DFT results

tetragonal GaAlN2 (gallium aluminum nitride) (P-4m2), at 7.5 gigapascals by SG4 => volume 10.5 Å^3/atom
orthorhombic CoBiS (cobalt bismuth sulfide) (Pmn21), +1.5% equibiaxial strain in (010) by SevenNet-l3i5 (machine-learned potential) => volume 18.8 Å^3/atom